Task: estimate the r2SCAN+rVV10 result for (1,3-cyclohexadiene)(methylcyclopentadienyl)iridium adsorbed on pristine Ru(0001) (simulation cell cross-section 1.01 nm²) (remark: crowded by its periodic images; the adsorbed molecule has a nearly broken bond).
Answer: shortest Ir–Ru distance between the molecule and the surface (Ir in the molecule, Ru in the surface) 2.46 Å, shortest C–Ru distance between the molecule and the surface (C in the molecule, Ru in the surface) 2.14 Å, maximum relative elongation of the molecule's Ir–C bonds on adsorption 65 % and sum of the Bader net atomic charges over the adsorbed molecule -0.85 e